YPdZnSi₂ (space group I-4m2) by MACE-MPA-0 (machine-learned potential) -> Voigt–Reuss–Hill shear modulus 53.60 GPa, modulus of elasticity (Hill average) 137.8 GPa, second-order elastic constant C11 178.1 GPa, second-order elastic constant C12 56.29 GPa, second-order elastic constant C13 77.61 GPa, second-order elastic constant C33 186.7 GPa
LiNbO3-type lithium tantalate by PET-OMAD-S (machine-learned potential) -> incompressibility 128 GPa; vs experiment: bulk modulus 125.9 GPa (single crystal, 298 K, constant E, Reuss value from measured single-crystal elastic constants)